We ran one-shot HSE06 on r2SCAN+rVV10 orbitals and geometries on a free-standing (001) film of 6 cation layers cut from polar orthorhombic (Pca21) Hf0.5Zr0.5O2 (polar axis c, Hf and Zr in alternate planes, 1×2 cell, with 2 × (OH⁻ added on the positive face and H⁺ added on the negative face), doped with 1 Ba for Hf and 1 O vacancy per 53 Å² cell, dopants in the outermost cation layer at the polarization's positive face) (remark: not checked against measurements; includes a lasting rearrangement of the host) and found that its solution energy (taking up rock-salt BaO and giving off monoclinic HfO2) is -1.867 eV per Ba. We ran PBEsol ΔSCF on r2SCAN+rVV10 geometries on a surface O atom (bonded to 2 Hf, and to Si of the adsorbate; 0.4 Å below the adsorbate-free surface's top heavy atom) beside intact adsorbed SiF4 on surface-fluorinated monoclinic HfO2(001) bearing 7.6 bridging fluorine atoms per square nanometer (surface coverage 0.95 nm⁻²) (remark: its lab check passed, but had no case like this; one of several forms of this termination; the surface is metastable, as it has a lower form; at best metastable, as a reacted form is lower) and found that its core-level O 1s binding energy (from the vacuum level of the adsorbate-free surface, calibrated to one measured line) is 537.56 eV and its core-level O 1s binding-energy shift (relative to the substrate's own line) is 1.05 eV.